When Sn3MgO4 (Amm2) is calculated with RPA@r2SCAN, the E_f is -1.68 eV atom⁻¹.

When BaAs2 (C2/c) is calculated with DFT-LDA (remark: doubtful: it includes the strain energy of another functional's geometry), the E_f is -0.79 eV atom⁻¹.